Simulation summary

Mo(CH₃)Cl₄* + H* → MoCl₄* + CH₄* on Mo(321) was studied in rev-vdW-DF2 (remark: this method missed its lab check; the barrier may be far too high, as the path may not begin at the reactant's lowest pose), where its ETS − EIS, with the reactants adsorbed separately as the initial state equals 1.36 eV.
Within RPBE//rev-vdW-DF2, the reaction CH3C(C)C(CH)CH2* + O* → CH3C(C)C(C)CH2* + OH* on Ru(10-15) is found to have an ETS − EIS, with the reactants adsorbed separately as the initial state of 1.48 eV.
the reaction Me-amd* + CH3OH* → HMe-amd* + CH3O* on Rh(111) (HMe-amd: N,N'-dimethylacetamidine, Me-amd: N,N'-dimethylacetamidinate) was studied in r2SCAN+rVV10//rev-vdW-DF2 (remark: the same calculation in rev-vdW-DF2 missed its lab check; the slab's lower magnetic state isn't used), where its ETS − EIS, with the reactants adsorbed separately as the initial state equals 0.14 eV.
Within rev-vdW-DF2, the step from cyclo[CCCH₂CH₂CCCH₂CH₂]* and O* (initial state) to cyclo[CCCH₂CH₂CCCH₂CH]* and OH* (final state) on the Ir(211) facet (remark: this method missed its lab check) is found to have an ETS − EIS, with the reactants adsorbed separately as the initial state of 1.60 eV.